Computed values

Formula, Case, Functional, Remark, Result
amorphous phase of In-Ga-Zn-O with 1:2:1 cation stoichiometry, "Ga atom (bonded to 5 O at 1.85 to 2.14 Å), undefected host, quenched structure no. 7", LAK on r2SCAN geometries, such values missed their lab check; a learned potential made the glass, quadrupole interaction constant C_Q of the ⁷¹Ga nucleus -23.0 MHz
amorphous InGaO_x (In/Ga = 2/1), "Ga atom (with a share of the trapped electrons; neighbours O at 1.86, 1.90, 2.04 and 2.17 Å; nearest metal In at 2.71 Å; 1.86 Å from the defect) at an O vacancy with one H 2.8 Å away (charge -1; as H on metal; the missing O was bonded to 2 In and 2 Ga; the metals nearest to the vacant site are In at 1.8 Å, Ga at 1.9 Å, In at 2.2 Å, Ga at 2.5 Å and Ga at 3.6 Å)", HSE06 on r2SCAN geometries, "such values missed their lab check; a learned potential made the glass; metals trap two of the electrons, and in HSE06 such forms are almost never as stable as charge +1; includes a lasting rearrangement of the glass", quadrupole interaction constant C_Q of the ⁷¹Ga nucleus -18.7 MHz; quadrupolar asymmetry parameter ηQ 0.79